Simulation summary

Formula; Symmetry; Case; Method; Remark; Result
FeVAs2; Pmn21; -; LDA (VWN); -; "average DOS within approximately ±0.2 eV of the Fermi level 0.966 states/eV per atom; DOS spin polarization near E_F 5.53 %; maximum local spin moment 1.570 μB"
TiZr2VSi4; Pmm2; -; vdW-DF-cx; -; average DOS within approximately ±0.2 eV of the Fermi level 0.569 states/eV per atom
InAl; R-3m; -; RPBE; -; "average DOS within approximately ±0.2 eV of the Fermi level 0.438 states/eV per atom; average v_F 13.75 10⁵ m/s"
Na2Ti2Sb2O; I4/mmm; under biaxial strain of +2.4% in the (110) plane; DFT-LDA; -; "average DOS within approximately ±0.2 eV of the Fermi level 0.553 states/eV per atom; maximum local spin moment 0.000 μB"
SiSI2; C2/m; -; DFT (PBE); -; average DOS within approximately ±0.2 eV of the Fermi level 0.449 states/eV per atom
ZrTaSi4; F222; -; DFT (PBE); -; average DOS within approximately ±0.2 eV of the Fermi level 0.228 states/eV per atom
TeMoO6; P4/mmm; under 7.5 GPa pressure; PBEsol+U; doubtful; average DOS within approximately ±0.2 eV of the Fermi level 0.078 states/eV per atom
InGaSb2N4; P3m1; lattice fixed to that of InGaAl2N4; DFT (PBE); -; average DOS within approximately ±0.2 eV of the Fermi level 0.186 states/eV per atom